DFT results

[r²SCAN] amorphous Ti38Nb29Si17Al16 oxide (remark: a learned potential made the glass): static dielectric constant = 17.2
[r²SCAN] glassy 76.5HfO2–23.5Sc2O3 (mol%) (remark: a learned potential made the glass): static dielectric constant = 20.9
[r²SCAN] glassy Sb40Se35Te25 (remark: a learned potential made the glass): static dielectric constant = 41.4
[r²SCAN] amorphous In35Zn33Ga32 oxide (remark: a learned potential made the glass): static dielectric constant = 13.5
[r²SCAN] amorphous Si54N46 at 2.782 g/cm³ (remark: a learned potential made the glass): static dielectric constant = 11.1
[r²SCAN] glassy Si0.67La0.28Al0.05O1.357N0.318 (remark: a learned potential made the glass): static dielectric constant = 10.1
[r²SCAN] glassy Sb21Ge16Se40S23 (remark: a learned potential made the glass): static dielectric constant = 13.4
[r²SCAN] glassy Hf0.74Y0.15Si0.11O1.4N0.35 (remark: a learned potential made the glass): static dielectric constant = 18.6
[r²SCAN] glassy 51.4In2O3–28.8Ga2O3–19.8ZnO (mol%) (remark: a learned potential made the glass): static dielectric constant = 14.3
[r²SCAN] glassy As38Ge25Se37 (remark: a learned potential made the glass): static dielectric constant = 12.9
[r²SCAN] glassy 62ZnO–24SiO2–14WO3 (mol%) (remark: a learned potential made the glass): static dielectric constant = 9.82
[r²SCAN] glassy 61.2HfO2–25Al2O3–13.7ZnO (mol%) (remark: a learned potential made the glass): static dielectric constant = 14.9
[r²SCAN] glassy 41.2B2O3–47.3SiO2–11.5Na2O (mol%) (remark: a learned potential made the glass): static dielectric constant = 4.47
[r²SCAN] glassy 43.9In2O3–40.3ZnO–15.8SnO2 (mol%) (remark: a learned potential made the glass): static dielectric constant = 15.7
[r²SCAN] glassy Ge45S55 (remark: a learned potential made the glass): static dielectric constant = 15.0
[r²SCAN] glassy 78.8HfO2–21.2Sc2O3 (mol%) (remark: a learned potential made the glass): static dielectric constant = 19.1
[r²SCAN] amorphous Zn59Al23Zr18 oxide (remark: a learned potential made the glass): static dielectric constant = 15.2
[r²SCAN] glassy 67.5TiO2–20.5Ta2O5–12TeO2 (mol%) (remark: a learned potential made the glass): static dielectric constant = 23.5
[r²SCAN] amorphous Si91Sr9 oxide (remark: a learned potential made the glass): static dielectric constant = 4.64
[r²SCAN] glassy 79.5HfO2–20.5Y2O3 (mol%) (remark: a learned potential made the glass): static dielectric constant = 18.9
[r²SCAN] glassy 67SiO2–13.6Na2O–19.3BaO (mol%) (remark: a learned potential made the glass): static dielectric constant = 7.18
[r²SCAN] glassy 78.8SnO2–21.2Ga2O3 (mol%) (remark: a learned potential made the glass): static dielectric constant = 15.0
[r²SCAN] glassy Si0.82Mg0.18O1.439N0.254 (remark: a learned potential made the glass): static dielectric constant = 5.47
[r²SCAN] glassy 55La2O3–45ZrO2 (mol%) (remark: a learned potential made the glass): static dielectric constant = 25.4
[r²SCAN] glassy 36.1Ta2O5–63.9BaO (mol%) (remark: a learned potential made the glass): static dielectric constant = 13.8
[r²SCAN] amorphous Si52La25Zr23 oxide (remark: a learned potential made the glass): static dielectric constant = 12.4
[r²SCAN] glassy 74Al2O3–26La2O3 (mol%) (remark: a learned potential made the glass): static dielectric constant = 13.5
[r²SCAN] amorphous Ta54Si25Zr21 oxide (remark: a learned potential made the glass): static dielectric constant = 13.6
[r²SCAN] glassy 28.2In2O3–29.5SnO2–25.6WO3–16.7MgO (mol%) (remark: a learned potential made the glass): static dielectric constant = 15.4
[r²SCAN] amorphous Si58Zn33Sr9 oxide (remark: a learned potential made the glass): static dielectric constant = 7.17
[r²SCAN] amorphous B43K30Si18Al9 oxide (remark: a learned potential made the glass): static dielectric constant = 5.64
[r²SCAN] glassy Hf0.73Si0.27O0.839N0.774 (remark: a learned potential made the glass): static dielectric constant = 18.9